Calculated properties

According to r²SCAN, hexagonal Pt$_{3}$In (P6$_{3}$/mmc) has a density of electronic states g(E) within roughly 0.4 eV on either side of the Fermi level of 0.661 states/eV per atom.
At the PET-MAD-S 1.6 (machine-learned potential) level, the orthorhombic CaMg$_{2}$Rh(010) surface (Pnma) (7.8 Å thin film) shows a γ$_{surf}$ of 0.88 J/m2.
According to rVV10, Pt4S3Te5 (P3m1) has a density of electronic states g(E) within roughly 0.4 eV on either side of the Fermi level of 0.376 states/eV per atom.
At the GGA-PBEsol level, tetragonal Ru$_{4}$Ir$_{4}$Ni (I4/mmm) shows a density of electronic states g(E) within roughly 0.2 eV on either side of the Fermi level of 0.866 states/eV per atom.